{"formula": "bismuth telluride (Bi2Te3)", "sg": "R-3m, #166", "case": "+1.2% isotropic strain within the (0001) plane", "xc": "r²SCAN", "calculated band-gap energy [eV]": 0.38, "experimental value": "unstrained Bi2Te3 (trigonal, R-3m): band gap = 0.13 eV"}
{"formula": "Cu2RbKO3", "sg": "R-3m, #166", "xc": "HSEsol", "calculated band-gap energy [eV]": 0.00}
{"formula": "ordered InP0.5Sb0.5", "sg": "P3m1, #156", "xc": "HSEsol", "calculated band-gap energy [eV]": 0.00}
{"formula": "SnSi2Ge3", "sg": "C222, #21", "case": "+1% isotropic strain within the (001) plane", "xc": "GGA-PBE", "calculated band-gap energy [eV]": 0.31}